At the r2SCAN meta-GGA level, a neutral Ni-site vacancy (V_Ni) in orthorhombic La₃Ni (Pnma, No. 62) (in the nickel-rich limit) shows a formation energy of 0.91 eV.

According to r²SCAN+rVV10, a neutral S-site vacancy (V_S) in monoclinic TaS₃ (P2₁/m, No. 11) (Wyckoff position 2e at (0.84, 0.25, 0.93), S-rich limit) has a formation energy of 0.80 eV.

According to r2SCAN meta-GGA, a neutral In-site vacancy (V_In) in cubic YPd₂In (Fm3̄m, No. 225) (in the indium-rich limit) (remark: ends as Pd on In's site beside a vacancy of Pd) has a formation energy of 1.52 eV.

According to r²SCAN+rVV10, a neutral La-site vacancy (V_La) in monoclinic La₄SiAs₂Se (P2/m, No. 10) (Wyckoff 2n, x = 0.25, y = 0.5, z = 0.25, lanthanum-rich growth) has a formation energy of 5.30 eV.